DFT results

* C2/m HgCdO2(100) on C2/c SrSiO3(10-1): r²SCAN+rVV10 work of separation (WoS) 0.862 J m⁻², d_min (film–substrate) 2.30 Å, interfacial dipole shift 0.0270 eV
* R-3m RbTbSe2(0001) covered by Fm-3m Al(111): r²SCAN+rVV10 d_min (film–substrate) 3.72 Å, interfacial dipole shift 2.23 eV
* Pnma MoO3(100) on P63mc InN(10-10): r²SCAN+rVV10 with HSE06 band edges valence band lineup (MoO3 measured from InN) -2.25 eV, conduction band lineup (MoO3 measured from InN) 0.272 eV
* I4/mmm Ba2SnO4(001) covered by P-62m SrP(10-10): r²SCAN+rVV10 work of separation (WoS) 0.707 J m⁻², d_min (film–substrate) 2.50 Å, interfacial dipole shift 1.39 eV
* AgTaO3/Ba0.5Pb0.5TiO3 on Ba0.5Pb0.5TiO3(001): a dielectric-dependent hybrid with spin–orbit coupling (remark: this method failed a lab check: barrier for electrons) conduction band lineup (Ba0.5Pb0.5TiO3 measured from AgTaO3) -0.341 eV
* Ibam Ba2ZnSb2(010) covered by C2/m Nb2Se(001): r²SCAN+rVV10 (remark: this method failed a lab check: work of separation) work of separation (WoS) 0.833 J m⁻²
* I-42m Cu2CdGeTe4(110) covered by P4/nmm ZrSiSe(001): r²SCAN+rVV10 d_min (film–substrate) 2.40 Å, interfacial dipole shift -0.0310 eV
* I4/mmm In(101) on P63/mmc SrCuAs(0001): r²SCAN+rVV10 (remark: this method failed a lab check: work of separation) work of separation (WoS) 1.17 J m⁻²